Q: What does r²SCAN give for Sb_{Ga} in GaAs (gallium arsenide)?
A: The QTAIM charge of the Sb atom with the defect in the +2 charge state is 0.59 e, the QTAIM charge of the Sb atom with the defect in the +1 charge state is 0.58 e and the QTAIM charge of the Sb atom with the defect in the 0 charge state is 0.56 e.

Q: What does r²SCAN give for Sb_{Pb} in rhombohedral Pb2ZrTiO6 (PZT 50/50) (No. 160) (3a site, CN = 9 (O), d_avg = 2.77 Å) (remark: this charge state isn't settled)?
A: The QTAIM charge of the Sb atom with the defect in the -1 charge state is 0.89 e.

Q: What does r²SCAN give for Sb_{Y} in cubic yttrium oxide (8a site, CN = 6 (O), d_avg = 2.28 Å)?
A: The QTAIM charge of the Sb atom with the defect in the +2 charge state is 3.02 e, the QTAIM charge of the Sb atom with the defect in the 0 charge state is 1.92 e and the QTAIM charge of the Sb atom with the defect in the -2 charge state is 0.69 e.